Simulation summary

disordered fcc Cu₀.₉₁₇Al₀.₀₈₃ alloy by r²SCAN => mean QTAIM (Bader) charge of Cu -0.15 e, mean QTAIM (Bader) charge of Al 1.67 e